DFT results

Calculations on a native lutetium interstitial in orthorhombic LuSi [Cmcm] with DFT (PBEsol) (remark: the same calculation in r2SCAN missed its lab check on diffusion in compounds; its lowest form is Lu on Si's site plus Si interstitial) yield an energy barrier for migration in the a direction, E_m of 0.93 eV, an E_a for diffusion ∥ a, including the formation energy, stoichiometric material at 300 °C of 7.32 eV, a migration energy along a, referenced to the lowest-energy metastable state on the migration path of 0.88 eV, a migration energy E_m (∥ b) of 1.72 eV, an activation energy for diffusion along b (formation + migration), stoichiometric crystal at 300 °C of 8.10 eV and a b-direction migration barrier E_m (reference: lowest metastable intermediate on the path) of 1.67 eV.
With r2SCAN+rVV10, we obtain for a freestanding Hf0.5Zr0.5O2 membrane with (100) faces and 4 cation layers, derived from the tetragonal P42/nmc polymorph (indexing cell: 3.6 × 3.6 × 5.2 Å, cation order: alternating Hf/Zr planes, adsorbates: none) (remark: not checked against measurements; the film left that phase as it relaxed, and what it became depends on the search) an average bond length in cation layer 1 from the surface (averaged over both surfaces) of 2.106 Å and an average bond length in cation layer 2 from the surface (averaged over both surfaces) of 2.126 Å.
With ωB97X-D3(BJ), we obtain for gaseous Fe(CO)4(NCMe)⁺ (doublet, cation of: (acetonitrile)tetracarbonyliron) a widest C–Fe–N angle of 164 °.
Calculations on the reaction CH3* + H* → CH4(g) (recombinative desorption) at two neighbouring rebonded atoms at a step's foot (Si-CH3 and Si-H) on Si(001)-(2×1):H surface with SB steps of the rebonded type, bare only at the reaction site (slab model with a 4.73 nm² lateral cell) with HSE06-D3(BJ)//r2SCAN+rVV10 (remark: not checked against measurements; a state with two lone dangling bonds may have a lower, spin-polarized form) yield an overall reaction energy, products separated of 2.12 eV, an energy change of reaction up to the adsorbed products of 1.95 eV and a desorption energy of the gaseous product of 0.17 eV.
With r2SCAN-D4//ωB97X-D3(BJ), we obtain for gaseous Nb(NtBu)⁻ (triplet, anion of: (tert-butylimido)niobium) (remark: the singlet is spin-contaminated, so the true gap is probably about twice this) an electronic energy of the singlet state with respect to the triplet state of 0.21 eV.
With HSE06 at r2SCAN's lattice, we obtain for N on O's site next to a vacancy of Al in theta-Al2O3 [C2/m] (charge +3, at a 3-fold site of O, Cs symmetry, local vibrational mode: the highest of 2) (remark: its lab check passed, but had no case like this) a harmonic vibrational frequency of 1231 cm-1.
With rev-vdW-DF2, we obtain for the SiH2F2/Mo(321) adsorption system (remark: this method missed its lab check on binding energies; some starts fell apart, so it may be short-lived) a free energy of adsorption with harmonic vibrational contributions at 200 °C and 10 Pa of -0.85 eV, a free energy of adsorption with harmonic vibrational contributions at 300 °C and 10 Pa of -0.61 eV and a free energy of adsorption with harmonic vibrational contributions at 400 °C and 10 Pa of -0.36 eV.
Calculations on the reaction [C6H4N3]* + RuO4 → [C6H4N3]O2RuO2* at a full inhibitor layer of benzotriazole (bound by benzotriazole + OH* → C6H4N3* + H2O; 2.1 per nm²), less one molecule per cell, on amorphous SiO2 with 4.1 OH per nm² (1.45 nm² cell) with r2SCAN+rVV10 (remark: not checked against measurements; one patch of a glass that a learned potential made; the reference layer relaxed to a lower form; the slab has a lower form) yield an E(adsorbed products) − E(separated reactants) of -0.87 eV.
Calculations on orthorhombic Nb2B3 [Cmcm] with RPBE (remark: not checked against measurements) yield a squared Drude plasma frequency (ħω_p)² along a of 29.4 eV², a squared Drude plasma frequency (ħω_p)² along b of 21.7 eV² and a (ħω_p,c)² of 37.9 eV².
Calculations on the reaction OH* → H* + O* on Si-terminated tetragonal MoSi2(112) precovered with 14.5 O per nm² (1.24 nm² cell) with rev-vdW-DF2 (remark: this method missed its lab check on clean surfaces' barriers; the surface itself rearranges; the layer has a lower arrangement that the search missed; counts from the reactant's rearranged layer; the top may be too high, as its layer is in a higher form than the reactant's; may include a further rebuilding of the surface) yield a reverse activation energy relative to the separately adsorbed products of 1.54 eV.
With r2SCAN-D4/SMD//B3LYP-D4, we obtain for the aqueous oxidation of the Si-Si bond of SiH(OSiH3)(SiH3)-SiH3 (a cluster model of silicon's native oxide) by peracetic acid (stepwise oxidation mechanism, 3 additional explicit waters, etchant concentration 1 mol/L) (remark: this method missed its lab check) a ΔG of the reactant complex vs. separated reactants (25 °C) of 26.4 kJ mol⁻¹, a free energy of TS1 with respect to the isolated reactants at 25 °C (Si–O formation with 2 H transfers) of 53.8 kJ mol⁻¹, a relative Gibbs energy of the intermediate adduct (25 °C, separated reactants taken as zero) of 51.7 kJ mol⁻¹, a relative free energy ΔG of transition state 2 (Si–O formation with rupture of Si–Si and O–O) at 25 °C with the separated reactants taken as zero of 50.1 kJ mol⁻¹ and a product-complex free energy at 25 °C, referenced to the free reactants of -487.2 kJ mol⁻¹.
Calculations on a Si dangling bond (backed by three C) with added F near the interface of SiO2 on 4H-SiC(11-20) (0.8 Å into the 4H-SiC from interface 1) with r2SCAN meta-GGA (remark: one site in one model; shallow levels aren't counted; a lower structure may be missing) yield an equilibrium defect charge at E_F − E_V = 0, referenced to the 4H-SiC valence band of 1 e and a stable charge q for a Fermi energy at the 4H-SiC conduction-band edge of 0.00 e.
Calculations on the gas-phase reaction La(tBu)3 → La(tBu)2 + tBu with r2SCAN-D4//PBE0-D3(BJ) (remark: not checked against measurements) yield a bond strength as the dissociation enthalpy at T = 298 K of 206.1 kJ mol⁻¹.
With r2SCAN+rVV10, we obtain for monoclinic (P21/c) ZrO2 with La on 3.12% and Gd on 3.12% of cation sites and compensating vacancies on 1.56% of O sites (zero stress, one Zr30LaGdO63 special quasirandom structure (SQS)) (remark: not checked against measurements) a Hill-averaged bulk modulus of 155 GPa and a Hill shear modulus, G_H of 87 GPa.
Calculations on the reaction AlH2(hfac)* → AlH2* + hfac* on Al-terminated θ-CuAl2(001) (hfac: hexafluoroacetylacetonate) with harmonic transition-state theory on rev-vdW-DF2 (remark: this method missed its lab check on barriers; the surface itself rearranges; DFT didn't follow the whole path) yield a lg(k_rev/s⁻¹) at 300 °C, site-normalised, unit coverages of 3.9.
With DD-PBE0, we obtain for amorphous indium gallium zinc oxide (In:Ga:Zn = 3:1:1 in atomic ratio) with interstitial fluorine (site where it relaxes to a fluoride ion in charge state -1, F coordinated to two In atoms at 2.23 and 2.24 Å, E_F at the CBM, relative to ½F2) (remark: a learned potential made the glass; not checked against measurements; one site in one model) an E^f (q = -1) of -2.98 eV.